{"formula": "Na₂InAlSn₄", "sg": "#9", "case": "temperature: 300", "xc": "derived from AMSET without the carriers' screening of phonons (r2SCAN's bands fitted to HSE06's, with spin-orbit coupling), and from the phonons' Boltzmann equation (r2SCAN+rVV10)", "ZT_max (n-type, T = 900 K, κ_ph scaled from 300 K)": 3.39}
{"formula": "ZnAu₂O₄", "sg": "#12", "case": "temperature: 300", "xc": "derived from AMSET without the carriers' screening of phonons (r2SCAN's bands fitted to HSE06's, with spin-orbit coupling), and from the phonons' Boltzmann equation (r2SCAN)", "ZT_max (n-type, T = 900 K, κ_ph scaled from 300 K)": 0.18}
{"formula": "Pd3SnO8", "sg": "Pmn21", "xc": "derived from AMSET without the carriers' screening of phonons (r2SCAN's bands fitted to HSE06's, with spin-orbit coupling), and from the phonons' Boltzmann equation (r2SCAN)", "ZT_max (n-type, T = 900 K, κ_ph scaled from 300 K)": 0.16}
{"formula": "AgCuSc₂Te₄", "sg": "#156", "case": "temperature: 900, bands: hse06, carriers: electrons, doping: 19", "xc": "derived from AMSET without the carriers' screening of phonons (r2SCAN's bands fitted to HSE06's, with spin-orbit coupling), and from the phonons' Boltzmann equation (r2SCAN)", "ZT_max (n-type, T = 900 K, κ_ph scaled from 300 K)": 2.47}
{"formula": "WO3", "sg": "Pbcm", "xc": "derived from AMSET without the carriers' screening of phonons (r2SCAN's bands fitted to HSE06's, with spin-orbit coupling), and from the phonons' Boltzmann equation (r2SCAN)", "ZT_max (n-type, T = 900 K, κ_ph scaled from 300 K)": 0.23}
{"formula": "BaLa₂ZnS₅", "sg": "#140", "xc": "derived from AMSET without the carriers' screening of phonons (r2SCAN's bands fitted to HSE06's, with spin-orbit coupling), and from the phonons' Boltzmann equation (r2SCAN)", "ZT_max (n-type, T = 900 K, κ_ph scaled from 300 K)": 0.31}
{"formula": "Ba3(AsO4)2", "sg": "R-3m", "case": "temperature: 300", "xc": "derived from AMSET without the carriers' screening of phonons (r2SCAN's bands fitted to HSE06's, with spin-orbit coupling), and from the phonons' Boltzmann equation (r2SCAN)", "ZT_max (n-type, T = 900 K, κ_ph scaled from 300 K)": 0.2}
{"formula": "Ba2ThTe4", "sg": "Pbam", "case": "temperature: 300", "xc": "derived from AMSET without the carriers' screening of phonons (r2SCAN's bands fitted to HSE06's, with spin-orbit coupling), and from the phonons' Boltzmann equation (r2SCAN+rVV10)", "ZT_max (n-type, T = 900 K, κ_ph scaled from 300 K)": 0.34}